When Sc8RuCu2(110) surface [C2/m, No. 12] (13.4 Å film) is calculated with rev-vdW-DF2, the work function φ is 3.30 eV. When TiIr2(010) surface [Cmmm, No. 65] (11.8 Å film) is calculated with r2SCAN, the work function φ is 5.05 eV. We ran optB88-vdW on FeIr2Rh(100) surface [I-4m2, No. 119] (7.5 Å film) and found that its work function φ is 4.99 eV. When a (100) film of Au3CuIn (about 8 Å thick (on the ordered crystal's own axes), with Ag for the outermost In) is calculated with PBEsol, the work function φ is 4.89 eV. We ran HSEsol on the (110) surface of Ba3Mg4La [P4/mmm] (14.6 Å film) and found that its work function φ is 2.62 eV. When the (100) surface plane of dicobalt nitride (Co2N) [Pnnm, No. 58] (8.4 Å film) is calculated with r2SCAN, the work function φ is 4.52 eV. We ran MVS on BaSbAs(11-20) surface [P3m1, No. 156] (9.6 Å film) and found that its work function φ is 3.55 eV. We ran r2SCAN on Ti3Zn2Ga(110) surface [P4/mmm, No. 123] (7.9 Å film) and found that its work function φ is 4.04 eV.